Simulation summary

Compound	Symmetry	System	Method	Remark	A$_{iso}$(²⁹Si) [MHz]	Anisotropic part b of the silicon-29 hyperfine interaction (where A∥ = a + 2b) [MHz]
4H-SiC	P63mc	vanadium (V, which isn't a vacancy) on Si's site, 4H polytype, charge -1, spin 1, on the quasi-cubic site of Si, about C3v symmetry, nucleus: Si with 4 C at 1.85 to 1.91 Å, 3.14 Å from the atom with the most spin, mean of 3 alike	DD-PBE0 on HSE06 geometries	the isotropic part lacks core polarization	-15.7	-0.85